Crystal, System, Theory, Remark, Result
Al(N(CH3)2) adsorbed on Al/Cu-terminated η2-CuAl(001) (axes b < c < a), -, optB88-vdW//rev-vdW-DF2, the same calculation in rev-vdW-DF2 missed its lab check, "formation energy relative to Al(s), CH4(g), NH3(g) and H2(g) 0.42 eV"
F at an interstitial site in amorphous In-Ga-Zn oxide (In:Ga:Zn = 2:2:1 at. ratio), "site where it relaxes to a fluoride ion in the -1 charge state, d(F–Zn) = 2.00 Å, d(F–In) = 2.23, 2.30 Å, EF = EC, μ_F = ½E(F2)", r2SCAN, a learned potential made the glass; not checked against measurements; one site in one model, formation energy of the defect in the -1 charge state -3.82 eV